Computed values

formula & space group & case & functional & remark & ¹⁷⁷Hf Fermi contact hyperfine interaction [MHz] & ¹⁷⁷Hf anisotropic hyperfine parameter b (A∥ = a + 2b) [MHz] \\
\hline
HfZrO4 & Pc & C on O's site next to C on O's site, polar orthorhombic phase, Hf and Zr in alternate (001) planes, charge +1, spin 1/2, on the O site with 2 Hf and 2 Zr at a mean 2.19 Å and the O site with 2 Hf and 2 Zr at a mean 2.19 Å, about C1 symmetry, nucleus: Hf with 7 O at 2.05 to 2.26 Å, 4.72 Å from the atom with the most spin & HSE & hardly checked against measurements for such a metal; this charge is never the stable one; the isotropic part lacks core polarization & 10.2 & 0.70 \\
monoclinic HfO$_2$ & - & Al$_\text{Hf}$-Lu$_\text{Hf}$ pair, charge -1, spin 1/2, about C1 symmetry, nucleus: Hf with 7 O at 2.03 to 2.28 Å, 3.72 Å from the atom with the most spin & r2SCAN on HSE06 geometries & this charge is never the stable one; the isotropic part lacks core polarization & -5.69 & 0.99 \\